First-principles data

| formula | symmetry | theory | remark | result |
|---|---|---|---|---|
| Fd-3m ZrMo2(110) on R-3 MgTiO3(01-12) | - | r2SCAN+rVV10 | - | minimum distance across the interface d_min 2.03 Å; interface dipole Δ 0.669 eV |
| NaCl(110) [Fm-3m]/AlGaN2(100) [Pmc21] [wurtzite (11-20)] interface | - | r2SCAN+rVV10 with HSE06 band edges | - | VBO (NaCl − AlGaN2) -2.74 eV; CBO (NaCl − AlGaN2) -0.443 eV |
| BaSnO3(110) [Pm-3m] with a Ta(110) [Im-3m] overlayer | - | r2SCAN+rVV10 with HSE06 band edges | this method failed a lab check: a barrier's change between two metals on one substrate | φBn -0.892 eV; φBp 3.48 eV |
| C2/m Zn2V2O7(021) on P-3m1 SnS2(0001) | - | r2SCAN+rVV10 | - | work of separation W_sep 0.200 J/m²; minimum distance across the interface d_min 2.82 Å; interface dipole Δ 0.165 eV |
| Y5Al2Bi2 | Cmce, orthorhombic | DFT-r2SCAN | - | work of adhesion Wad on Mg(0001) (r2SCAN) 0.70 J/m²; r2SCAN interface energy with Mg(0001) 0.54 J/m²; Wad/W_coh with Mg(0001) (r2SCAN) 0.572 |
| CF on arsenene | - | r2SCAN+rVV10 | - | areal binding energy 12.0 meV Å⁻²; interlayer separation 3.19 Å |
| film of HoN(100) [Fm-3m] on ZnO(11-20) [P63mc] | - | r2SCAN+rVV10 | - | work of separation W_sep 1.46 J/m²; minimum distance across the interface d_min 2.03 Å; interface dipole Δ -1.32 eV |
| film of BeS(110) [F-43m] on Al2O3(11-23) [R-3c], coincidence cell 2 | - | r2SCAN+rVV10 | - | work of separation W_sep 1.14 J/m²; minimum distance across the interface d_min 1.56 Å; interface dipole Δ 0.995 eV |